PET-MAD-S 1.6 (machine-learned potential) predicts that monoclinic Al$_2$BNP$_2$ (space group #8) (at the lattice parameters of Ga$_2$BNP$_2$) (remark: without LO-TO splitting) has a highest-frequency Γ mode without LO–TO splitting of 814 cm^-1.